At the ωB97M-V//ωB97X-D3(BJ) level, the gas-phase dissociation SnMe2(NMe2) → SnMe(NMe2) + CH3 (remark: not checked against measurements) shows a bond strength (BDE, 0 K) of 1.23 eV.

According to PBE0-D3(BJ)//ωB97X-D3(BJ), the gas-phase dissociation SiPhF2 → SiF2 + Ph (remark: not checked against measurements) has a bond strength (BDE, 0 K) of 2.31 eV.

At the PBE0-D3(BJ)//ωB97X-D3(BJ) level, gas-phase GaHF₂ fragmenting into GaHF and atomic fluorine (remark: not checked against measurements) shows a bond strength (BDE, 0 K) of 5.27 eV.

At the r²SCAN-D4//ωB97X-D3(BJ) level, the gas-phase dissociation RhCp(CO)(py) → RhCp(py) + CO (py: pyridine) (remark: not checked against measurements) shows a bond strength (BDE, 0 K) of 1.67 eV.

At the ωB97M-V//ωB97X-D3(BJ) level, the gas-phase dissociation SeEtCl → SeEt + Cl (remark: not checked against measurements) shows a bond strength (BDE, 0 K) of 2.67 eV.

According to PBE0-D3(BJ)//ωB97X-D3(BJ), the dissociation of gaseous PtBr₂(CO)₂ into PtBr₂(CO) and CO (remark: not checked against measurements) has a bond strength (BDE, 0 K) of 1.83 eV.

According to PBE0-D3(BJ)//ωB97X-D3(BJ), the gas-phase dissociation ZnMe(O2CH) → ZnMe + O2CH (remark: not checked against measurements) has a bond strength (BDE, 0 K) of 4.42 eV.

At the B2GP-PLYP-D3(BJ)//ωB97X-D3(BJ) level, gas-phase Sb(CF₃)Cl₂ fragmenting into Sb(CF₃)Cl and atomic chlorine (remark: not checked against measurements) shows a bond strength (BDE, 0 K) of 3.30 eV.

At the B2GP-PLYP-D3(BJ)//ωB97X-D3(BJ) level, the gas-phase dissociation SiBr(NMe2) → Si(NMe2) + Br (remark: not checked against measurements) shows a bond strength (BDE, 0 K) of 3.77 eV.

At the ωB97M-V//ωB97X-D3(BJ) level, the gas-phase dissociation TaEtCl3 → TaEtCl2 + Cl (remark: not checked against measurements; a ground state's spin is unsure) shows a bond strength (BDE, 0 K) of 4.69 eV.

At the PBE0-D3(BJ)//ωB97X-D3(BJ) level, the gas-phase dissociation AsH2(SMe) → AsH(SMe) + H (remark: not checked against measurements) shows a bond strength (BDE, 0 K) of 2.73 eV.

At the r²SCAN-D4//ωB97X-D3(BJ) level, gas-phase InCl(OH) fragmenting into In(OH) and atomic chlorine (remark: not checked against measurements) shows a bond strength (BDE, 0 K) of 2.21 eV.

According to PBE0-D3(BJ)//ωB97X-D3(BJ), the gas-phase dissociation HfCpMe → HfCp + CH3 (remark: not checked against measurements) has a bond strength (BDE, 0 K) of 3.07 eV.

At the B2GP-PLYP-D3(BJ)//ωB97X-D3(BJ) level, the dissociation of gaseous AlCl₂(NH₃) into AlCl₂ and NH₃ (remark: not checked against measurements) shows a bond strength (BDE, 0 K) of 1.15 eV.

At the r²SCAN-D4//ωB97X-D3(BJ) level, the gas-phase dissociation AlH(OMe) → Al(OMe) + H (remark: not checked against measurements) shows a bond strength (BDE, 0 K) of 1.66 eV.

At the B2GP-PLYP-D3(BJ)//ωB97X-D3(BJ) level, the gas-phase dissociation SnCl3(NHtBu) → SnCl2(NHtBu) + Cl (remark: not checked against measurements) shows a bond strength (BDE, 0 K) of 3.51 eV.

At the r²SCAN-D4//ωB97X-D3(BJ) level, the gas-phase dissociation ZnMe(OCH2CF3) → ZnMe + OCH2CF3 (remark: not checked against measurements) shows a bond strength (BDE, 0 K) of 3.82 eV.

At the r²SCAN-D4//ωB97X-D3(BJ) level, the gas-phase dissociation GaMe2(SiMe3) → GaMe(SiMe3) + CH3 (remark: not checked against measurements) shows a bond strength (BDE, 0 K) of 2.86 eV.

According to CCSD(T)//ωB97X-D3(BJ), the gas-phase dissociation Si(SiH3)F3 → Si(SiH3)F2 + F (remark: not checked against measurements) has a bond strength (BDE, 0 K) of 6.91 eV.

According to B2GP-PLYP-D3(BJ)//ωB97X-D3(BJ), gas-phase SiHBr fragmenting into SiH and atomic bromine (remark: not checked against measurements) has a bond strength (BDE, 0 K) of 3.69 eV.

At the ωB97M-V//ωB97X-D3(BJ) level, the gas-phase dissociation GaBr3(OMe2) → GaBr2(OMe2) + Br (remark: not checked against measurements) shows a bond strength (BDE, 0 K) of 3.69 eV.

At the CCSD(T)//ωB97X-D3(BJ) level, Mg(NH₂) → Mg + NH₂ (gas phase) (remark: not checked against measurements) shows a bond strength (BDE, 0 K) of 1.93 eV.

At the PBE0-D3(BJ)//ωB97X-D3(BJ) level, the gas-phase dissociation MoMeCl4 → MoMeCl3 + Cl (remark: not checked against measurements) shows a bond strength (BDE, 0 K) of 2.12 eV.

According to ωB97M-V//ωB97X-D3(BJ), the gas-phase dissociation Co(MeCp)(CO) → Co(CO) + MeCp (remark: not checked against measurements; spin-contaminated) has a bond strength (BDE, 0 K) of 3.74 eV.

According to r²SCAN-D4//ωB97X-D3(BJ), the dissociation of gaseous SiF₃(OCH₂CF₃) into SiF₃ and OCH₂CF₃ (remark: not checked against measurements) has a bond strength (BDE, 0 K) of 5.05 eV.

According to B2GP-PLYP-D3(BJ)//ωB97X-D3(BJ), the gas-phase dissociation SeCl(SMe) → Se(SMe) + Cl (remark: not checked against measurements) has a bond strength (BDE, 0 K) of 2.29 eV.

At the r²SCAN-D4//ωB97X-D3(BJ) level, the gas-phase dissociation RuCpCl(CO) → RuCpCl + CO (remark: not checked against measurements) shows a bond strength (BDE, 0 K) of 1.85 eV.

According to PBE0-D3(BJ)//ωB97X-D3(BJ), the gas-phase dissociation AlMe2(SiCl3) → AlMe(SiCl3) + CH3 (remark: not checked against measurements) has a bond strength (BDE, 0 K) of 3.33 eV.

At the r²SCAN-D4//ωB97X-D3(BJ) level, the gas-phase dissociation c-C3H6 → C3H5 (SMILES [CH]1CC1) + H (parent molecule: cyclopropane) (remark: not checked against measurements) shows a bond strength (BDE, 0 K) of 4.36 eV.

According to CCSD(T)//ωB97X-D3(BJ), the gas-phase dissociation Si(SH)4 → Si(SH)3 + SH (remark: not checked against measurements) has a bond strength (BDE, 0 K) of 3.70 eV.

According to ωB97M-V//ωB97X-D3(BJ), the gas-phase dissociation PtOBr → PtBr + O (remark: not checked against measurements; unsure, as CCSD(T) disagrees; a ground state's spin is unsure; spin-contaminated) has a bond strength (BDE, 0 K) of 3.52 eV.

At the r²SCAN-D4//ωB97X-D3(BJ) level, the gas-phase dissociation IrCp(C2Me2)(CO) → Ir(C2Me2)(CO) + Cp (C2Me2: 2-butyne) (remark: not checked against measurements) shows a bond strength (BDE, 0 K) of 3.55 eV.